First-principles data

PBEsol on r2SCAN geometries gives interstitially incorporated Pd in amorphous Ta50C25N25 (largest-void insertion with ionic relaxation, mean of the per-site values) (remark: the same calculation in r2SCAN missed its lab check; a learned potential made the glass; the glass settled further at some sites; single hops understate the barrier to diffusion) a lowest single-hop migration barrier of 1.72 eV and a solution energy at the transition state of the lowest-barrier hop (bulk Pd reference) of 1.89 eV.
PBEsol + non-self-consistent spin-orbit coupling on rescaled r2SCAN geometries gives a free-standing (111) nanofilm (thickness 1.09 nm) of ruthenium monosilicide (RuSi) (space group Pm-3m) (13 atomic layers thick, Si-terminated top and bottom, current in the [1-21] direction at 300 K) (remark: not checked against measurements) a ratio of electrical conductivity to that of the bulk for a common constant relaxation time of 0.916.
PBEsol ΔSCF on r2SCAN+rVV10 geometries predicts that a surface Mo atom (bonded to 10 Mo, and to Mo of the adsorbate; 0.1 Å above the adsorbate-free surface's top heavy atom) beside intact adsorbed Mo(C6H6)2 on Mo(110) (clean surface) (0.89 nm⁻² coverage) (remark: its lab check passed, but had no case like this; partly dissociated, with a bond stretched by over 18%) has a Mo 3d5/2 binding energy (referenced to the Fermi level, calibrated to one measured line) of 227.70 eV and a Mo 3d5/2 core-level shift with respect to the substrate line of -0.19 eV.
r²SCAN gives an indium–aluminum defect pair (In_Sn–Al_Sn) in rutile tin(IV) oxide (space group P4_2/mnm) (lowest-energy configuration for each charge state) (remark: the supercell may bias an open shell's anisotropy; not checked against measurements) a minimum principal component of the elastic dipole tensor, charge state -1, Fermi level at the valence band maximum (positive for expansion) of -7.4 eV, an elastic dipole P_mid (intermediate eigenvalue, positive for outward expansion of the crystal), charge -1, EF = VBM of -3.8 eV and a highest elastic dipole principal value for the defect with charge -1, Fermi level at the top of the valence band (expansion positive) of -3.2 eV.